First-principles data

r²SCAN+rVV10 shifted to the HSE06 gap run on FrPbAs [R3m, no. 160] finished: refractive index in the long-wavelength limit = 3.36, ε_inf = 11.3, real refractive index (589 nm) = 3.70, Δn(λ → ∞) = 0.335, birefringence (λ = 589 nm) = 0.797, energy at which direct absorption first reaches 1 per micrometre = 0.93 eV
r²SCAN+rVV10 run on C14H18CuN4O14 [P-1] finished: hull distance = 332 meV per atom, cohesive energy per atom = 4.66 eV per atom, mass density = 1.88 g/cm^3
r2SCAN meta-GGA run on TaCoZn [Cmcm, no. 63] finished: nearest-neighbour spacing d(Zn–Zn) = 2.45 Å, nearest-neighbour Co–Zn distance = 2.52 Å, nearest-neighbour Ta–Co distance = 2.54 Å
HSE06 hybrid DFT run on K2Cu2UTe4 [C2/m, no. 12] finished: calculated band gap = 1.12 eV
r²SCAN+rVV10 run on Sr6TeSe2S3 [C2/m, no. 12] finished: avg. Bader vol. (Sr) = 19.4 Å3, avg. Bader vol. (Te) = 47.5 Å3, avg. Bader vol. (Se) = 41.2 Å3, avg. Bader vol. (S) = 37.2 Å3
r2SCAN meta-GGA run on SmMgIn [P-62m, no. 189] finished: wavelength of the reflectance dip = 440 nm, dip reflectance = 50 %
r2SCAN meta-GGA run on Y4C2SbS [P-6m2, no. 187] finished: main component V_zz of the EFG tensor at S = 1.62 ×10²¹ V/m², η of the EFG at S = 0.00, S quadrupolar coupling magnitude = 2.71 MHz, max. NQR freq. (S) = 1.36 MHz
r2SCAN meta-GGA run on AgRuF5 [C2/c, no. 15] finished: maximum spin moment within an atomic sphere = 1.13 Bohr magnetons, min E(other magnetic orders) − min E(altermagnetic orders) = -1.3 meV per magnetic atom